DFT results

Co3Pd3Pt2 in Cmmm; DFT (r2SCAN); magnetic moment per atom 0.99 μB per atom
tetragonal Li<sub>2</sub>EuSiO<sub>4</sub> in I-42m; DFT (r2SCAN); 2p-projected electron count per O site in the occupied bands 5.1; mean energy of the filled oxygen 2p states measured from the valence band edge -6.54 eV
orthorhombic Hf<sub>3</sub>SnC in Cmcm; DFT (r2SCAN); interband imaginary permittivity ε″ at 3 eV 16; interband imaginary permittivity ε″ at 5 eV 10
CrMn2Zn in Fm-3m; DFT (r2SCAN); magnetic moment on the chromium atom -3.20 μB; magnetic moment on the manganese atom 3.72 μB